DFT results

According to DFT (PBEsol), rhombohedral Hf2OSe in R3m has a crystal density of 12.49 g/cm3, a nearest-neighbor distance averaged over all atoms of 2.403 Å and an a of 3.262 Å.